a Ga dangling bond (backed by three N) with added SH near the interface of SiO2 on the polar faces of GaN, 0.7 Å into the GaN from interface 1, the Ga face, (0001), of GaN against SiO2 | HISS (remark: one site in one model; the site was built around H, so may be tight; a lower structure may be missing; the passivant also bonds to other atoms; its depth differs with its charge; not checked against measurements) | binding energy (positive if bound) relative to a free SH radical, charge 0 before and after 3.08 eV | E_b (>0 bound, free SH radical reference) at midgap E_F of GaN 1.63 eV | energy released on binding a free SH radical, E_F at the CBM of GaN 3.08 eV